First-principles data

Formula & Method & Remark & ΔE$_{el}$ for the reaction [eV] & ΔG$_{rxn}$ (200 °C, each gas at 1 bar) [eV] & ΔG$_{rxn}$ (300 °C, each gas at 1 bar) [eV] & ΔG$_{rxn}$ (400 °C, each gas at 1 bar) [eV] \\
\hline
reaction NiCl2(g) + 15/4 SiH3Cl(g) → NiSi2(s) + 1/2 SiCl4(g) + 5/4 SiHCl3(g) + 5 H2(g) & rev-vdW-DF2 & this method missed its lab check, putting depositions too far uphill & -4.63 & -5.25 & -5.35 & -5.46 \\